Computed values

| crystal | symmetry | system | functional | remark | result |
|---|---|---|---|---|---|
| PbCaZrHfO6 | F-43m, cubic | - | PBEsol | doubtful | direction-averaged hole mass m_h (harmonic mean) 1.473 m₀ |
| ScAl3O6 | Cm, monoclinic | ε_biax = +3.6% in the (100) plane, all other strains zero | mBJ | doubtful | direction-averaged hole mass m_h (harmonic mean) 4.195 m₀ |
| CSiO4 | Cmmm, orthorhombic | - | PBEsol+U | doubtful | direction-averaged hole mass m_h (harmonic mean) 2.383 m₀ |
| CO2 | C2/c, monoclinic | - | PBE | doubtful | direction-averaged hole mass m_h (harmonic mean) 1.939 m₀ |
| ordered WSe1.25Te0.75 | Cm, monoclinic | - | PBEsol | doubtful | direction-averaged hole mass m_h (harmonic mean) 0.974 m₀ |
| ordered NaBr0.75Cl0.25 | Pm-3m, cubic | biaxially strained by -1% in the (001) plane | LDA | - | direction-averaged hole mass m_h (harmonic mean) 0.894 m₀; strain-induced change in total energy 1.142 meV/atom; average in-plane stress (tensile positive) -0.721 GPa |
| Li4MoCrO8 | Amm2, orthorhombic | under uniaxial strain of -0.8% in the [010] direction | PBEsol | - | direction-averaged hole mass m_h (harmonic mean) 2.699 m₀; strain-induced change in total energy 0.257 meV/atom; axial stress under uniaxial loading (tensile positive) -0.603 GPa |
| ordered W0.25Mo0.75S2 | P-6m2, hexagonal | - | rev-vdW-DF2 | - | direction-averaged hole mass m_h (harmonic mean) 0.785 m₀ |